Calculated properties

r²SCAN+U run on Cu3TmBa2O6 (space group No. 123) finished: nearest neighbours (Cu–O) = 1.81 Å, nearest neighbours (Tm–O) = 2.37 Å, nearest neighbours (Ba–O) = 2.76 Å
DFT-r2SCAN run on CaGaAlS4 (space group Cmcm) finished: nearest neighbours (Al–S) = 2.25 Å, nearest neighbours (Ga–S) = 2.27 Å, nearest neighbours (Ca–S) = 2.81 Å
r²SCAN+rVV10 run on KCu2VBr8 (space group P-1) finished: nearest neighbours (Cu–Br) = 2.37 Å, nearest neighbours (V–Br) = 2.40 Å, nearest neighbours (K–Br) = 3.25 Å
r²SCAN+U run on Mn7F18 (space group P-1) finished: nearest neighbours (Mn–F) = 1.85 Å